Computed values

Crystal & System & Method & Remark & Standard Gibbs energy change at 25 °C [kJ/mol] \\
\hline
the aqueous conversion of [TiO(C2H6O2)(H2O)3]²⁺ (octahedral, singlet, ligand bound by 2 alcohol OH, protonated at coordinated alcohol O ×2) to [Ti(C2H5O2)(OH)(H2O)4]²⁺ (octahedral, singlet, ligand bound by 1 alcohol O, protonated at alcohol O) & balanced by liquid water; ligand, in any protonation state: ethylene glycol & ωB97M-V/SMD//B3LYP-D4 with 12 explicit outer waters and a learned potential's vibrations & not checked against measurements; unsure by about 10 kJ/mol & 10.0 \\
aqueous conversion of [Sc(C2H7O7P2)(H2O)6]²⁺ (square antiprismatic, singlet, ligand bound by 2 phosphoryl O, protonated at alcohol O and phosphoryl O ×3) to [Sc(C2H7O7P2)(H2O)5]²⁺ (capped trigonal prismatic, singlet, ligand bound by 2 phosphoryl O, protonated at alcohol O and phosphoryl O ×3) & balanced by liquid water; ligand, in any protonation state: 1-hydroxyethane-1,1-diphosphonate & LC-ωPBE-D3(BJ)/SMD//B3LYP-D4 with no outer waters & not checked against measurements & -11.9 \\
aqueous conversion of [Hf(C7H5O2)(OH)3(H2O)2] (distorted pentagonal bipyramidal, singlet, ligand bound by 2 carboxyl O) to [Hf(C7H5O2)(OH)3(H2O)] (octahedral, singlet, ligand bound by 2 carboxyl O) & balanced by liquid water; ligand, in any protonation state: benzoate & LC-ωPBE-D3(BJ)/SMD//B3LYP-D4 with no outer waters & not checked against measurements & -11.1 \\
aqueous conversion of [Ti(C2H8O7P2)(OH)2(H2O)2]²⁺ (octahedral, singlet, ligand bound by 2 phosphoryl O, protonated at alcohol O and phosphoryl O ×4) to [Ti(C2H7O7P2)(OH)(H2O)4]²⁺ (pentagonal bipyramidal, singlet, ligand bound by 2 phosphoryl O, protonated at alcohol O and phosphoryl O ×3) & balanced by liquid water; ligand, in any protonation state: 1-hydroxyethane-1,1-diphosphonate & ωB97M-V/SMD//B3LYP-D4 with 12 explicit outer waters and a learned potential's vibrations & not checked against measurements; unsure by about 10 kJ/mol; a species often fell apart among outer waters & 57.0 \\
aqueous conversion of [Cu(C3H4N2)2(OH)(H2O)2]⁺ (square pyramidal, doublet, ligand bound by 2 ring N, protonated at ring N ×2) to [Cu(C3H3N2)(C3H4N2)(H2O)3]⁺ (square pyramidal, doublet, ligand bound by 2 ring N, protonated at ring N) & balanced by liquid water; ligand, in any protonation state: pyrazole & ωB97M-V/SMD//B3LYP-D4 with no outer waters & not checked against measurements & 9.1 \\
aqueous conversion of [Zr(C6H5O7)(H2O)5]⁺ (square antiprismatic, singlet, ligand bound by 1 alcohol O and 2 carboxyl O, protonated at carboxyl O) to [Zr(C6H6O7)(OH)(H2O)4]⁺ (pentagonal bipyramidal, singlet, ligand bound by 1 alcohol O and 1 carboxyl O, protonated at carboxyl O ×2) & balanced by liquid water; ligand, in any protonation state: citrate & ωB97M-V/SMD//B3LYP-D4 with no outer waters & not checked against measurements & 16.9 \\
aqueous conversion of [Hf(C4H2O4)(OH)2(H2O)5] (dodecahedral, singlet, ligand bound by 1 carboxyl O) to [Hf(C4H3O4)(OH)3(H2O)2] (octahedral, singlet, ligand bound by 1 carboxyl O, protonated at carboxyl O) & balanced by liquid water; ligand, in any protonation state: maleate & LC-ωPBE-D3(BJ)/SMD//B3LYP-D4 with no outer waters & not checked against measurements & -26.9 \\
aqueous conversion of [Hg(C3H4N2)2(H2O)3]²⁺ (square pyramidal, singlet, ligand bound by 2 ring N, protonated at ring N ×2) to [Hg(C3H4N2)2(H2O)2]²⁺ (seesaw, singlet, ligand bound by 2 ring N, protonated at ring N ×2) & balanced by liquid water; ligand, in any protonation state: imidazole & ωB97M-V/SMD//B3LYP-D4 with 12 explicit outer waters and a learned potential's vibrations & not checked against measurements; unsure by about 10 kJ/mol & 12.0 \\